DFT results

| compound | system | functional | remark | result |
|---|---|---|---|---|
| α-Al₂O₃(0001) slab with a fluorinated surface holding 15.3 F per nm² | ligand transfer F* + GaCl3 → Cl* + GaFCl2, which hands Cl to a top Al atom (originally bonded to 3 O and 3 F), surface area of 1.37 nm² per cell | HSE06-D3(BJ)//r2SCAN+rVV10 | not checked against measurements; a surface atom is also pulled from its site | reaction energy before product desorption, relative to the separated reactants 1.59 eV |
| reaction SiH₃CH₃* → SiH₂CH₃* + H* on Ru/Si-terminated CsCl-type RuSi(110) precovered with 14.4 Si per nm² | in-plane cell area 0.97 nm² | optB88-vdW//rev-vdW-DF2 | not checked against measurements; the surface itself rearranges | reaction energy relative to isolated adsorbed species, without coadsorbate interactions -0.53 eV |
| HfAl₂O₅ with an amorphous structure | reaction Hf-O + NH3 → Hf-NH2 + H-O of one molecule with one Hf-O bond, min. found across such bonds | rev-vdW-DF2 on r2SCAN+rVV10 geometries | the same calculation in r2SCAN+rVV10 missed its lab check on reaction energies; a learned potential made the glass; the search is unsure in glasses with a metal | energy of reaction from the separated gas molecule and glass, negative when energetically favored -0.24 eV |
| cleavage of C₂H₄* into CH₂CH* + H* on a D0₂₃ ZrAl₃(110) slab terminated by Al | - | RPBE//rev-vdW-DF2 | not checked against measurements | reaction energy relative to isolated adsorbed species, without coadsorbate interactions 0.34 eV |
| CuCl2(001) | ligand transfer Cl* + Sn(acac)2 → acac* + SnCl(acac), which hands acac to a top Cu atom (originally bonded to 4 Cl), 1.67 nm² cell | RPBE//r2SCAN+rVV10 | not checked against measurements; a lower magnetic state may exist; its electronic state is in doubt; the product has a lower form | ΔE (separated reactants → separated products) 1.34 eV |
| the reaction SiHBr3* → SiBr3* + H* on Si/Ti-terminated C54-TiSi2(131) (axes a < b < c) | - | RPBE//rev-vdW-DF2 | not checked against measurements | reaction energy relative to isolated adsorbed species, without coadsorbate interactions -1.18 eV |
| Si0.5Ge0.5(100)-(2×1), with one H on each dimer atom | etch step (*GeH)(*Si)2SiH + F2(g) → (*GeH)(*Si)SiHF + *SiF (F2 breaking the Si-Si back bond), at the Si that starts bonded to H at 1.49, Si at 2.35, Si at 2.36 and Ge at 2.46 Å, whose 2.36 Å bond breaks, 1.22 nm² cell | r2SCAN+rVV10 | not checked against measurements; one random arrangement of the alloy | energy change on forming the product from the separated reactants -7.06 eV |
| reaction Cu(cyclo[CCH2CH2CHCHCH2CH2CH])* → Cu* + cyclo[CCH2CH2CHCHCH2CH2CH]* on Al/Cu-terminated θ-CuAl2(101) | - | RPBE//rev-vdW-DF2 | this method puts whole depositions too far uphill | reaction energy relative to isolated adsorbed species, without coadsorbate interactions -0.30 eV |
| reaction Al(CH3CH(CH2)CH3)2(acac)* → Al(CH3CH(CH2)CH3)(acac)* + CH3CH(CH2)CH3* on Al/Cu-terminated η2-CuAl(001) (axes b < c < a) | acac: acetylacetonate | r2SCAN+rVV10//rev-vdW-DF2 | this method puts whole depositions too far uphill | reaction energy relative to isolated adsorbed species, without coadsorbate interactions -0.63 eV |
| the reaction CH2CHCH* + O* → CH2CHC* + OH* on Pt(111) | - | RPBE//rev-vdW-DF2 | not checked against measurements | reaction energy relative to isolated adsorbed species, without coadsorbate interactions -0.14 eV |
| H₂* → 2 H* on CH₃-precovered Ru(0001) (6.9 CH₃/nm²) | in-plane cell area 1.02 nm² | r2SCAN+rVV10//rev-vdW-DF2 | not checked against measurements | reaction energy relative to isolated adsorbed species, without coadsorbate interactions -0.44 eV |
| GeS₂ with an amorphous structure | reaction S-S + NH3 → S-NH2 + H-S of one molecule with one S-S bond, at one 2.05 Å bond picked for a low transition state and for a low product, with the attacked S bonded to 1 S and 1 Ge, and the leaving S to 1 S and 1 Ge at an angle of 104° to the bond | r2SCAN on r2SCAN+rVV10 geometries | the same calculation in r2SCAN+rVV10 missed its lab check on reaction energies; a learned potential made the glass; other bonds change too | energy of reaction from the separated gas molecule and glass, negative when energetically favored -0.22 eV |
| reaction Ti(NH3)CpCl* → Ti(NH3)(Cp)* + Cl* on N/Ti-terminated TiN(100) | - | r2SCAN+rVV10//rev-vdW-DF2 | this method puts whole depositions too far uphill | reaction energy relative to isolated adsorbed species, without coadsorbate interactions 0.88 eV |
| amorphous Si₃N₄ terminated with 4.3 F atoms and 4.3 NH groups per nm² | etch step (*N)3SiF + H(g) → (*N)2SiF• + *NH (H• breaking the Si-N back bond, from the N side), one Si whose initial neighbour distances are F 1.58, N 1.73, N 1.77, N 1.80 Å, with the 1.73 Å bond the one that breaks, in a 1.16 nm² cell | RPBE//r2SCAN+rVV10 | not checked against measurements; its edge-sharing tetrahedra may be unusually reactive; one patch of a glass that a learned potential made; one site of one small amorphous model; other bonds change too; the surface is metastable, as it has a lower form | energy change on forming the product from the separated reactants 1.08 eV |
| amorphous SiO₂ with 4.1 OH/nm² | reaction O-H* + O-PCl2* → (O)2PCl* + HCl (later ligand exchange; following O-H* + PCl3 → O-PCl2* + HCl; the grafted P is bonded to one O of the surface), A = 1.45 nm² per surface cell | rev-vdW-DF2//r2SCAN+rVV10 | not checked against measurements; one patch of a glass that a learned potential made | reaction energy to the separated products 0.34 eV; energy of reaction to the separated products, best of the sites examined 0.33 eV; reaction energy to the adsorbed products, before desorption 0.00 eV; energy required to desorb the gaseous product 0.33 eV |
| Si(100)-(2×1), with one H on each dimer atom | etch step F2(g) → F (on the site's neighbour Si) + F (on the site's neighbour Si), with the surface's Si-Si and As-Si parted (the first reaction of F2 near the Si-Si back bond of (*Si)2(*SiH)SiH; doped with As; As in place of a subsurface Si, two bonds from the site), 1.18 nm² cell | rev-vdW-DF2//r2SCAN+rVV10 | not checked against measurements; a state is metallic, and so sensitive to the k-mesh; for very heavy doping, and the dopant's effect is uncertain by about 0.1 eV | energy change on forming the product from the separated reactants -6.79 eV |